DFT results

- β-Si3N4(0001) with 6.0 NH2/nm² and 6.0 NH/nm², band of the antisymmetric N-H stretch of weakly hydrogen-bonded NH2 bonded to Si (7 modes per cell) at the reacting site before the step N-H* + MoCl5 → N-MoCl4* + HCl, 1.5 nm² cell: r2SCAN+rVV10 (remark: such values missed their lab check in r2SCAN+rVV10; rough for a hydrogen-bonded group) 0→1 transition wavenumber (Morse oscillator estimate) 3441 1/cm
- amorphous SiO2 surface model (OH coverage = 4.1 nm⁻²), band of the O-H stretch of hydrogen-bonded OH bonded to Si (the lower in wavenumber of 2 such; one mode per cell) at the reacting site after the step O-H* + SiH3(NiPr2) → O-SiH3* + HNiPr2, 1.5 nm² cell: r2SCAN+rVV10 (remark: such values missed their lab check in r2SCAN+rVV10; one small patch, and a learned potential made the glass; the product may have lower forms; rough for a hydrogen-bonded group) 0→1 transition wavenumber (Morse oscillator estimate) 3187 1/cm